Simulation summary

We ran r2SCAN+rVV10 on TiTaSiGe (Pmm2) (remark: doubtful: it includes the strain energy of another functional's geometry) and found that its formation energy is -0.35 eV per atom.
When VFe2Rh (R-3m) is calculated with GGA-PBE, the largest spin moment on one atom is 0.970 μB.
We ran GGA-PBE on zirconium(IV) silicate (P63mc) and found that its density is 2.135 g/cm³, its mean distance to the nearest neighbour is 1.689 Å, its lattice constant a is 5.869 Å, its lattice constant c is 9.560 Å and its mean distance from the Zr site to its 4 nearest neighbours is 1.956 Å. When ZrSiO4 (zircon, I41/amd) is measured, the density is 4.6 g/cm³ (298 K).
When PtSnS3Se (P3m1) (-0.8% biaxial strain in the (0001) plane) is calculated with PBE+D3(BJ), the strain normal to the (0001) plane is 0.840 %.